First-principles data

With r²SCAN+D4, we obtain for ScAlCO (R-3m) a net magnetization of 0.00 Bohr magnetons per atom.

Calculations on ZrNb3B5 (Cmcm) with GGA-PBE yield a net magnetization of 0.00 Bohr magnetons per atom.

Calculations on Ti3Co2H10 (I4/mmm) with r²SCAN yield a net magnetization of 0.00 Bohr magnetons per atom.

Calculations on cubic Ag2WO4 with HSE yield a net magnetization of 0.00 Bohr magnetons per atom.